At the rev-vdW-DF2 level, the reaction Rh(CH2CHCHCH2)(Cp)* + H* → Rh(CH2CHCHCH2)* + CpH* on Rh(211) (remark: this method missed its lab check; the path may rise further; only an estimate, as no saddle converged) shows an energy barrier measured from the isolated adsorbed reactants of 2.02 eV.
According to r2SCAN+rVV10//rev-vdW-DF2, the reaction HI* + F* → HF* + I* on Mo(110) (remark: the same calculation in rev-vdW-DF2 missed its lab check) has an energy barrier measured from the isolated adsorbed reactants of 0.07 eV.
At the RPBE//rev-vdW-DF2 level, the reaction CH2* + O* → CH* + OH* on Pt(111) shows an energy barrier measured from the isolated adsorbed reactants of 1.39 eV.
According to optB88-vdW//rev-vdW-DF2, the reaction SiCl* + H* → HCl* + Si* on Si-terminated Mo3Si(110) (remark: the same calculation in rev-vdW-DF2 missed its lab check; only an estimate, as no saddle converged) has an energy barrier measured from the isolated adsorbed reactants of 1.14 eV.
According to rev-vdW-DF2, the elementary step Me-amd_ads + CH$_3$CH$_2$OH_ads → HMe-amd_ads + CH$_3$CH$_2$O_ads on the (111) facet of Cu (HMe-amd: N,N'-dimethylacetamidine, Me-amd: N,N'-dimethylacetamidinate) (remark: this method missed its lab check) has an energy barrier measured from the isolated adsorbed reactants of 0.00 eV.
According to rev-vdW-DF2, H$_2$* + O* → OH* + H* on Ru(0001) (remark: this method missed its lab check) has an energy barrier measured from the isolated adsorbed reactants of 1.13 eV.
At the optB88-vdW//rev-vdW-DF2 level, the NH$_3$ + F → NH$_2$ + HF reaction with all species adsorbed on W(110) (remark: the same calculation in rev-vdW-DF2 missed its lab check; a lower minimum lies just before the saddle) shows an energy barrier measured from the isolated adsorbed reactants of 1.09 eV.
At the optB88-vdW//rev-vdW-DF2 level, the reaction NH3* + O* → NH2* + OH* on Mo/N-terminated β-Mo2N(001) (remark: the same calculation in rev-vdW-DF2 missed its lab check; the program warned about an electronic state; a lower minimum lies just before the saddle) shows an energy barrier measured from the isolated adsorbed reactants of 0.22 eV.
At the r2SCAN+rVV10//rev-vdW-DF2 level, adsorbed H$_2$O + adsorbed Cl → adsorbed HCl + adsorbed OH on Al-terminated RuAl(100) (remark: the same calculation in rev-vdW-DF2 missed its lab check; a lower minimum lies just before the saddle) shows an energy barrier measured from the isolated adsorbed reactants of 1.04 eV.
According to RPBE//rev-vdW-DF2, the MoO$_2$Cl$_2$ + SiH$_3$ → MoO$_2$Cl + SiH$_3$Cl reaction with all species adsorbed on Si-terminated Mo$_5$Si$_3$(110) has an energy barrier measured from the isolated adsorbed reactants of 1.17 eV.
According to optB88-vdW//rev-vdW-DF2, the reaction NH3* + Cl* → NH2* + HCl* on Si-terminated ZrSi2(021) (axes c < a < b) (remark: the same calculation in rev-vdW-DF2 missed its lab check) has an energy barrier measured from the isolated adsorbed reactants of 1.27 eV.
According to RPBE//rev-vdW-DF2, the elementary step AlH(CH$_3$)$_2$* + TiBr$_4$* → AlH(CH$_3$)$_2$Br* + TiBr$_3$* on the Al-terminated (110) surface of γ-TiAl (remark: may include the slab's own magnetism; the barrier may be too low, as DFT didn't follow the whole path) has an energy barrier measured from the isolated adsorbed reactants of 1.34 eV.
According to optB88-vdW//rev-vdW-DF2, the reaction CH3C(O)CHCCHCH* + O* → CH3C(O)CHCCHC* + OH* on Ir(111) (remark: the same calculation in rev-vdW-DF2 missed its lab check) has an energy barrier measured from the isolated adsorbed reactants of 1.34 eV.
According to r2SCAN+rVV10//rev-vdW-DF2, the reaction Ti(N(CH3)2)2* + H* → Ti(N(CH3)2)* + HN(CH3)2* on Si-terminated TiSi(210) (axes b < c < a) (remark: the same calculation in rev-vdW-DF2 missed its lab check; a lower minimum lies just before the saddle; only an estimate, as no saddle converged) has an energy barrier measured from the isolated adsorbed reactants of 1.21 eV.
At the rev-vdW-DF2 level, the reaction Ni(tmeda)Cl2* + SiI3* → Ni(tmeda)Cl* + SiClI3* on Ni/Si-terminated NiSi(111) (tmeda: tetramethylethylenediamine) (remark: this method missed its lab check; the path may rise further; only an estimate, as no saddle converged) shows an energy barrier measured from the isolated adsorbed reactants of 0.62 eV.
According to optB88-vdW//rev-vdW-DF2, the reaction SiF* + H* → HF* + Si* on Co/Si-terminated CoSi(100) (remark: the same calculation in rev-vdW-DF2 missed its lab check) has an energy barrier measured from the isolated adsorbed reactants of 1.54 eV.
At the optB88-vdW//rev-vdW-DF2 level, adsorbed Ta(CH$_3$O)$_5$ + adsorbed H → adsorbed Ta(CH$_3$O)$_4$ + adsorbed CH$_3$OH on Si-terminated TaSi$_2$(10$\bar{1}$2) (remark: the same calculation in rev-vdW-DF2 missed its lab check; the saddle is only one stage's, and another may be higher; DFT didn't follow the whole path) shows an energy barrier measured from the isolated adsorbed reactants of 1.60 eV.
According to r2SCAN+rVV10//rev-vdW-DF2, the Al(CH$_3$)$_3$* + RhF$_6$* → Al(CH$_3$)$_3$F* + RhF$_5$* step on the (110) surface of RhAl with mixed Al/Rh termination (remark: the same calculation in rev-vdW-DF2 missed its lab check; a lower minimum lies just before the saddle; further bonds break past the saddle; the top lies below the separated reactants or products) has an energy barrier measured from the isolated adsorbed reactants of -1.44 eV.
At the RPBE//rev-vdW-DF2 level, the TiN(100) surface reaction H$_2$O(ad) + O(ad) → 2 OH(ad) (N/Ti termination) (remark: a lower minimum lies just before the saddle; the top lies below the separated reactants or products) shows an energy barrier measured from the isolated adsorbed reactants of -0.43 eV.
According to rev-vdW-DF2, the elementary step WCl$_6$* + SiI$_3$* → WCl$_5$* + SiClI$_3$* on Si-terminated tetragonal WSi$_2$(112) (remark: this method missed its lab check; only an estimate, as no saddle converged; further bonds break past the saddle) has an energy barrier measured from the isolated adsorbed reactants of 1.17 eV.
According to optB88-vdW//rev-vdW-DF2, the AlH(CH$_3$)$_2$Cl* + ScCl$_2$* → Al(CH$_3$)$_2$Cl* + ScHCl$_2$* step on the (111) surface of Al$_3$Sc with mixed Al/Sc termination (remark: the same calculation in rev-vdW-DF2 missed its lab check; the barrier may be too low, as DFT didn't follow the whole path; a lower minimum lies just before the saddle; the top lies below the separated reactants or products) has an energy barrier measured from the isolated adsorbed reactants of -0.11 eV.
According to r2SCAN+rVV10//rev-vdW-DF2, Cl transfer from TiCpCl3* to AlH$_3$* to form TiCpCl2* and AlH$_3$Cl* on Al-terminated Al$_3$Ti(110) (remark: the same calculation in rev-vdW-DF2 missed its lab check; may include the slab's own magnetism; only an estimate, as no saddle converged) has an energy barrier measured from the isolated adsorbed reactants of 0.58 eV.
According to rev-vdW-DF2, the reaction Pt(CH3)2(cod)* + H* → Pt(CH3)(cod)* + CH4* on Si-terminated PtSi(011) (axes b < a < c) (cod: 1,5-cyclooctadiene) (remark: this method missed its lab check) has an energy barrier measured from the isolated adsorbed reactants of 0.81 eV.